Computed values

crystal & case & method & remark & result \\
\hline
bimolecular gas-phase exchange Si(CH3)4 + AlCl3 → SiCl(CH3)3 + Al(CH3)Cl2 & - & r2SCAN-D4//ωB97X-D3(BJ) & not checked against measurements & reaction enthalpy ΔHr (298 K) 25.6 kJ mol⁻¹ \\
amorphous InGaZnO4 of low density (4.75 g/cm³) & In atom (bonded to 4 O at 2.06 to 2.12 Å), defect-free, quenched sample 8 & LAK on r2SCAN geometries & such values missed their lab check, which had only other elements; a learned potential made the glass & ¹¹⁵In quadrupolar coupling constant C_Q -202 MHz \\